{"formula": "Na2Sr2Tl intermetallic", "sg": "I4/mmm, tetragonal", "xc": "r²SCAN", "resistivity × MFP, worst axis [×10⁻¹⁶ Ω m²]": 21.4}